First-principles data

Crystal & Symmetry & System & Theory & Remark & Compressive load per unit instantaneous area at 20% axial shortening [GPa] \\
\hline
niobium nitride (NbN) & No. 225 & under [111] uniaxial compressive stress & r2SCAN & in r2SCAN the structure is unstable, or nearly so, even before it's strained & 34.4 \\